Computed values

DFT (r2SCAN) run on Zr2MnGe2 (space group C2/m) finished: elastic modulus c46 = -0.4 GPa
r2SCAN+rVV10 run on Rb6AuI2Cl3 (space group #12) finished: Rb–Cl nearest-neighbor distance = 3.28 angstrom, Rb–Au nearest-neighbor distance = 3.49 angstrom, Rb–I nearest-neighbor distance = 3.56 angstrom
DFT (r2SCAN) run on HfTi2AlN (space group #63) finished: intensity reflection coefficient at 450 nm = 49 %, intensity reflection coefficient at 550 nm = 50 %, intensity reflection coefficient at 633 nm = 48 %, intensity reflection coefficient at 650 nm = 48 %
DFT (r2SCAN) run on Li3Cu3MnO8 (space group #166) finished: splitting between the top valence band and the next same-spin band = 0.01 eV
DFT (r2SCAN) run on LaAgZnIn (space group #216) finished: plasma energy = 5.63 eV, square root of the mean-square Fermi velocity = 8.42 ×10⁵ m/s, resistivity–mean free path product (ρλ) = 13.2 ×10⁻¹⁶ Ω m²
DFT (r2SCAN) run on PbAm2O2 (space group #139) finished: E_f = -2.31 eV atom⁻¹
DFT (r2SCAN) run on Th2Hg (space group #140) finished: CIELAB lightness L* = 89, a* value = 0.00, color parameter b* = 2, CIELAB chroma C* = 2
r2SCAN+rVV10 run on Cs5NaAs2 (space group #194) finished: conduction-band effective mass = 0.26 m_e
DFT (r2SCAN) run on TiPdSb (space group #62) finished: plasma energy = 1.29 eV, square root of the mean-square Fermi velocity = 1.79 ×10⁵ m/s, resistivity–mean free path product (ρλ) = 56.8 ×10⁻¹⁶ Ω m², minimum plasma energy ħω_p = 1.02 eV, ωp,max = 1.52 eV, ρλ along the most favorable axis = 43.0 ×10⁻¹⁶ Ω m²
r2SCAN+U shifted to the HSE06 gap run on Co2Ti3Nb(PO4)6 (space group R3) finished: calculated absorption threshold measured from the band-gap energy = 0.01 eV, photon energy at which the direct absorption coefficient reaches 10 μm⁻¹ = 1.50 eV, direct absorption coefficient at 589 nm = 1.9 per μm, η_max of an ideal 0.5 μm thick solar cell (direct transitions only) = 22.6 %
DFT (r2SCAN) run on RbAc(HF2)2F2 (space group C2/c) finished: H–F nearest-neighbor distance = 1.11 angstrom, Ac–F nearest-neighbor distance = 2.52 angstrom, Rb–F nearest-neighbor distance = 2.73 angstrom
DFT (r2SCAN) run on Sr3Rh3P (space group #12) finished: V/N = 24.4 Å3/atom
r2SCAN+U run on TlV4O10 (space group #2) finished: elastic modulus c45 = -2.1 GPa, elastic modulus c46 = 0.1 GPa, elastic modulus c56 = 1.2 GPa
DFT (r2SCAN) run on MgCuAl3 (space group #11) finished: absorptive part of the interband relative permittivity at 0.5 eV = 122, absorptive part of the interband relative permittivity at 0.75 eV = 140, absorptive part of the interband relative permittivity at 1 eV = 98, absorptive part of the interband relative permittivity at 1.25 eV = 60, absorptive part of the interband relative permittivity at 1.5 eV = 45, absorptive part of the interband relative permittivity at 2 eV = 27
r2SCAN shifted to the HSE06 gap run on Cs2Zr(IO3)6 (space group R-3) finished: ordinary refractive index at 589 nm = 1.95, nc(589 nm) = 2.04
hybrid DFT (HSE06) run on TmBi2O4I (space group #123) (remark: 4f levels left out) finished: calculated energy gap = 2.22 eV
r2SCAN+rVV10 run on BiSb3Se6 (space group #11), 121Sb Mössbauer spectrum finished: ⟨δ⟩ relative to InSb = -6.62 mm/s
DFT (r2SCAN) run on Ag7Zn2GaSn2 (space group #65) finished: plasma energy = 6.66 eV, square root of the mean-square Fermi velocity = 10.1 ×10⁵ m/s, resistivity–mean free path product (ρλ) = 11.6 ×10⁻¹⁶ Ω m², minimum plasma energy ħω_p = 5.99 eV, ωp,max = 7.27 eV, ρλ along the most favorable axis = 9.67 ×10⁻¹⁶ Ω m²
r2SCAN+U+rVV10 run on Rb2AgFeBr6 (space group #225) finished: splitting between the top valence band and the next same-spin band = 0.73 eV
r2SCAN+rVV10 run on C22H24CuN6O10 (space group #2) finished: Cu local moment = 0.67 μB
DFT (r2SCAN) run on TiAgAu2 (space group #123) finished: mean Ti Bader volume = 10.4 Å3, mean Ag Bader volume = 16.5 Å3, mean Au Bader volume = 21.0 Å3
r2SCAN+rVV10 run on La4GeSe3 (space group #139) finished: elastic modulus c11 = 176 GPa, elastic modulus c12 = 19.5 GPa, elastic modulus c13 = 19.2 GPa, elastic modulus c33 = 171 GPa, elastic modulus c44 = 24.4 GPa, elastic modulus c66 = 26.2 GPa
r2SCAN+rVV10 run on C10H8ClCuN2S (space group P-1) finished: H–C nearest-neighbor distance = 1.08 angstrom, N–C nearest-neighbor distance = 1.34 angstrom, C–S nearest-neighbor distance = 1.70 angstrom, N–Cu nearest-neighbor distance = 2.03 angstrom, Cu–Cl nearest-neighbor distance = 2.32 angstrom
DFT (r2SCAN) run on Pd3Au2Sn2 (space group C2/m) finished: (ρλ)_max (worst transport axis) = 17.8 ×10⁻¹⁶ Ω m²
DFT (r2SCAN) run on K2CaMg5Si8O22(OH)2 (space group #5) finished: O 2p PDOS per atom integrated over occupied states = 5.3, band center ε_2p − E_VBM of occupied O states = -2.87 eV
r2SCAN+U run on CoPtRuO6 (space group P-31c) finished: plasma energy = 1.52 eV, square root of the mean-square Fermi velocity = 1.41 ×10⁵ m/s, resistivity–mean free path product (ρλ) = 33.0 ×10⁻¹⁶ Ω m², minimum plasma energy ħω_p = 1.35 eV, ωp,max = 1.80 eV, ρλ along the most favorable axis = 23.5 ×10⁻¹⁶ Ω m²
r2SCAN+rVV10 run on La4Zn3Bi8 (space group #121) finished: Fermi-level DOS including spin-orbit effects = 0.29 per eV per atom
DFT (r2SCAN) run on CsCrUO6(OH)·H2O (space group #14) finished: Vzz at the Cs nucleus = -6.31 ×10²¹ V/m², quadrupole asymmetry parameter for cesium = 0.75, Cs quadrupolar coupling magnitude = 0.523 MHz, highest NQR transition frequency for Cs = 0.105 MHz, Vzz at the Cr nucleus = 1.44 ×10²¹ V/m², quadrupole asymmetry parameter for chromium = 0.94
DFT (r2SCAN) run on Zr3PdGa3 (space group #12) finished: intensity reflection coefficient at 450 nm = 42 %, intensity reflection coefficient at 550 nm = 46 %, intensity reflection coefficient at 633 nm = 50 %, intensity reflection coefficient at 650 nm = 51 %
r2SCAN+rVV10 run on YIn2GaS6 (space group #15) finished: E_f = -1.11 eV atom⁻¹
DFT (r2SCAN) run on BaRh2P2 (space group #139) finished: Vzz at the Ba nucleus = -8.66 ×10²¹ V/m², quadrupole asymmetry parameter for barium = 0.00, Ba quadrupolar coupling magnitude = 49.4 MHz, highest NQR transition frequency for Ba = 24.7 MHz, Vzz at the P nucleus = -2.61 ×10²¹ V/m², quadrupole asymmetry parameter for phosphorus = 0.00
DFT (r2SCAN) run on Zr3SnO4F6 (space group #225) finished: Zr–O nearest-neighbor distance = 2.15 angstrom, Zr–F nearest-neighbor distance = 2.17 angstrom, Sn–O nearest-neighbor distance = 2.52 angstrom